Calculated properties

crystal  functional  remark  rate per path of hopping in the second easiest direction (25 °C) [s⁻¹]  rate per path of hopping in the second easiest direction (100 °C) [s⁻¹]  rate per path of hopping in the second easiest direction (250 °C) [s⁻¹]  rate per path of hopping in the second easiest direction (400 °C) [s⁻¹]
single Rh adatom on the Mo(211) surface  transition-state theory on PBEsol with r2SCAN+rVV10's prefactor  the same calculation in r2SCAN+rVV10 missed its lab check on barriers  1.2e-16  5.1e-11  0.00014  0.51
a single Al adatom on Cu(110)  transition-state theory on PBEsol with r2SCAN+rVV10's prefactor  the same calculation in r2SCAN+rVV10 missed its lab check on barriers  3.4e-07  0.0025  65  18000